Calculations on Co1 Hf1 O6 Sr2 (P4/mmm, No. 123) with r²SCAN+U yield a bulk modulus B0 of 165 GPa. Calculations on CaRhGe3 (I4mm) with r2SCAN yield a bulk modulus B0 of 93 GPa. Calculations on Ba1 Ca1 Mn2 O5 (P4/mmm, No. 123) with r²SCAN+U yield a bulk modulus B0 of 138 GPa. Calculations on Ba8 Pd3 Pt1 (R-3m, No. 166) with r²SCAN+rVV10 yield a bulk modulus B0 of 14 GPa. Calculations on Au1 Nb2 (Fmmm, No. 69) with r2SCAN yield a bulk modulus B0 of 180 GPa. Calculations on Cu1 Fe1 La2 Mg4 (Amm2, No. 38) with r2SCAN yield a bulk modulus B0 of 46 GPa. Calculations on Al1 Li1 O12 P4 (Pbcn, No. 60) with r2SCAN yield a bulk modulus B0 of 51 GPa. Calculations on ordered Ca4As0.5P2.5 (I-4, No. 82) with r2SCAN yield a bulk modulus B0 of 52 GPa. Calculations on Gd5 In4 Pt2 (Pbam, No. 55) with r2SCAN yield a bulk modulus B0 of 73 GPa. Calculations on TaAs (P-6m2) with r2SCAN yield a bulk modulus B0 of 185 GPa. With r²SCAN+rVV10, we obtain for S2 Se2 Si1 Sr2 (P21/m, No. 11) a bulk modulus B0 of 40 GPa. With r2SCAN, we obtain for In1 Ru5 V4 (P4/mmm, No. 123) a bulk modulus B0 of 225 GPa. With r2SCAN, we obtain for NdAuSn (P63mc) a bulk modulus B0 of 82 GPa. Calculations on Hf1 Ni2 P2 (P-3m1, No. 164) with r2SCAN yield a bulk modulus B0 of 174 GPa. With r²SCAN+rVV10, we obtain for ordered LaSb0.5As0.5 (R-3m, No. 166) a bulk modulus B0 of 64 GPa. Calculations on Mn5 Ta4 Zr1 (P4/mmm, No. 123) with r2SCAN yield a bulk modulus B0 of 230 GPa.